With GGA-PBEsol, we obtain for polar orthorhombic (Pca21) HfO2 with Y on 6.25% of the cation sites and compensating vacancies on 1.56% of the O sites ((111) film at +2% biaxial strain, one quasi-random Hf30Y2O63 cell, uniform polarization reversal with the polar and spacer layers swapping roles) (remark: not checked against measurements) an energy offset of the reversed-polarization state from the starting state, without dopant migration of 9.3 meV per formula unit and a Ps = ΔP/2 along the c axis of 43.1 μC/cm².
With GGA-PBEsol, we obtain for polar orthorhombic (Pca21) HfO2 with La on 6.25% of the cation sites and compensating vacancies on 1.56% of the O sites, with the dopants filling adjacent cation planes in turn, normal to the polar phase's b axis (stress-free, Hf30La2O63 cell, uniform polarization reversal with the polar and spacer layers swapping roles) (remark: not checked against measurements) an energy offset of the reversed-polarization state from the starting state, without dopant migration of 15.5 meV per formula unit and a Ps = ΔP/2 along the c axis of 48.4 μC/cm².
Calculations on the polar Pca2₁ phase of HfO2 with 6.25 cat.% Ce (biaxially strained (+3%) (001) film, single Hf30Ce2O64 SQS, coherent polarization reversal through the tetragonal structure) with DFT-LDA (remark: not checked against measurements; the tetragonal structure is no minimum here, so the path may pass by others) yield an energy offset of the reversed-polarization state from the starting state, without dopant migration of 3.1 meV per formula unit and a Ps = ΔP/2 along the c axis of 44.5 μC/cm².
Calculations on polar orthorhombic (Pca21) Hf0.5Zr0.5O2 with Sc on 12.5% of the cation sites and Mo on 6.25% of the cation sites (stress-free, one quasi-random Hf13Zr13Sc4Mo2O64 cell, uniform polarization reversal with the polar and spacer layers swapping roles) with GGA-PBEsol (remark: not checked against measurements) yield an energy offset of the reversed-polarization state from the starting state, without dopant migration of 0.6 meV per formula unit and a Ps = ΔP/2 along the c axis of 48.9 μC/cm².
With DFT-LDA, we obtain for Ba-substituted polar orthorhombic Hf0.5Zr0.5O2 with Ba on 3.12% of cation sites and 1.56% of the O sites vacant to compensate it ((111)-oriented film at +3% epitaxial strain, biaxial, one Zr16Hf15BaO63 special quasirandom structure, uniform switching in which polar layers become spacers and vice versa) (remark: not checked against measurements) an energy offset of the reversed-polarization state from the starting state, without dopant migration of 11.9 meV per formula unit and a Ps = ΔP/2 along the c axis of 44.7 μC/cm².
Calculations on the polar Pca2₁ phase of Hf0.5Zr0.5O2 with 6.25 cat.% Ce ((001)-oriented film at +3% epitaxial strain, biaxial, one Hf15Zr15Ce2O64 special quasirandom structure, uniform switching in which polar layers become spacers and vice versa) with r2SCAN+rVV10 (remark: not checked against measurements) yield an energy offset of the reversed-polarization state from the starting state, without dopant migration of -0.2 meV per formula unit and a Ps = ΔP/2 along the c axis of 38.5 μC/cm².
With GGA-PBEsol, we obtain for the polar Pca2₁ phase of Hf0.75Zr0.25O2 with 3.12 cat.% Ti (unstressed, a single quasi-random Hf23Zr8TiO64 supercell, uniform P reversal in which polar and spacer layers trade places) (remark: not checked against measurements) an energy offset of the reversed-polarization state from the starting state, without dopant migration of -0.5 meV per formula unit and a Ps = ΔP/2 along the c axis of 54.5 μC/cm².
With DFT-LDA, we obtain for wurtzite AlN with Ca on 16.7% of the cation sites and Zr on 16.7% of the cation sites ((0001) film at -3% biaxial strain, one quasi-random Al32Ca8Zr8N48 cell, uniform polarization reversal through the layered hexagonal structure) (remark: not checked against measurements) an energy offset of the reversed-polarization state from the starting state, without dopant migration of -15.8 meV per formula unit and a Ps = ΔP/2 along the c axis of 129.4 μC/cm².
Calculations on Sc-substituted polar orthorhombic ZrO2 with Sc on 12.5% of cation sites and 3.12% of the O sites vacant to compensate it (biaxially strained (+2%) (001) film, single Zr28Sc4O62 SQS, coherent polarization reversal through the tetragonal structure) with DFT-LDA (remark: not checked against measurements; the polar phase is strongly distorted; the tetragonal structure is distorted) yield an energy offset of the reversed-polarization state from the starting state, without dopant migration of 4.3 meV per formula unit and a Ps = ΔP/2 along the c axis of 38.6 μC/cm².
With DFT-LDA, we obtain for substoichiometric polar Pca2_1 Hf0.5Zr0.5O2 with uncompensated oxygen vacancies occupying 1.56% of the O sublattice ((111)-oriented film at +2% epitaxial strain, biaxial, one Hf16Zr16O63 special quasirandom structure, uniform switching in which polar layers become spacers and vice versa) (remark: not checked against measurements) an energy offset of the reversed-polarization state from the starting state, without dopant migration of 2.6 meV per formula unit and a Ps = ΔP/2 along the c axis of 52.4 μC/cm².
Calculations on La-doped polar orthorhombic (Pca2_1) Hf0.5Zr0.5O2 with La on 6.25% of cation sites, compensating vacancies on 1.56% and uncompensated vacancies on 1.56% of the O sites (cell relaxed to zero stress, single Hf15Zr15La2O62 SQS, all units switched together via the tetragonal structure) with r²SCAN (remark: not checked against measurements; an electronic state is unsure) yield an energy offset of the reversed-polarization state from the starting state, without dopant migration of 48.7 meV per formula unit.
With GGA-PBEsol, we obtain for Y/V co-substituted Pca2₁ HfO2 (Y on 9.38% of cation sites, V on 9.38% of cation sites) (unstressed, a single quasi-random Hf26Y3V3O64 supercell, uniform P reversal in which polar and spacer layers trade places) (remark: not checked against measurements) an energy offset of the reversed-polarization state from the starting state, without dopant migration of 11.5 meV per formula unit and a Ps = ΔP/2 along the c axis of 45.7 μC/cm².
With DFT-LDA, we obtain for Y/Mo co-substituted Pca2₁ HfO2 (Y on 12.5% of cation sites, Mo on 6.25% of cation sites) (unstressed, a single quasi-random Hf26Y4Mo2O64 supercell, uniform P reversal in which polar and spacer layers trade places) (remark: not checked against measurements) an energy offset of the reversed-polarization state from the starting state, without dopant migration of 7.2 meV per formula unit and a Ps = ΔP/2 along the c axis of 53.2 μC/cm².
Calculations on polar orthorhombic (Pca21) HfO2 with Mg on 3.12% of the cation sites and compensating vacancies on 1.56% of the O sites ((001) film at +2% biaxial strain, one quasi-random Hf31MgO63 cell, uniform polarization reversal through the tetragonal structure) with GGA-PBEsol (remark: not checked against measurements; the tetragonal structure is no minimum here, so the path may pass by others) yield an energy offset of the reversed-polarization state from the starting state, without dopant migration of 7.6 meV per formula unit and a Ps = ΔP/2 along the c axis of 43.6 μC/cm².
With DFT-LDA, we obtain for Ge/Ti co-substituted Pca2₁ ZrO2 (Ge on 6.25% of cation sites, Ti on 6.25% of cation sites) (unstressed, a single quasi-random Zr28Ge2Ti2O64 supercell, uniform P reversal in which polar and spacer layers trade places) (remark: not checked against measurements; the polar phase is strongly distorted) an energy offset of the reversed-polarization state from the starting state, without dopant migration of -0.2 meV per formula unit and a Ps = ΔP/2 along the c axis of 44.2 μC/cm².
With DFT-LDA, we obtain for Al,H-codoped polar orthorhombic Hf0.5Zr0.5O2 (Pca2₁) with Al on 6.25% of cation sites and H on 3.12% of anion sites (unstressed, a single quasi-random Hf15Zr15Al2O62H2 supercell, uniform P reversal in which polar and spacer layers trade places) (remark: not checked against measurements) an energy offset of the reversed-polarization state from the starting state, without dopant migration of 32.8 meV per formula unit and a Ps = ΔP/2 along the c axis of 49.0 μC/cm².